DFT results

Crystal & Case & Method & Remark & C_Q (e²qQ/h) of ⁶⁷Zn [MHz] \\
\hline
amorphous InGaZnO$_4$ quenched at 3 K/ps & Zn atom (bonded to 4 O; 3.89 Å from the defect) at an O vacancy (charge 0; the missing O was bonded to 2 In and 1 Zn; nearest metals Zn at 1.6 Å, In at 1.9 Å, In at 1.9 Å, Ga at 3.3 Å and Zn at 3.6 Å) & HSE06 on r²SCAN geometries & such values missed their lab check; a learned potential made the glass & -21.6 \\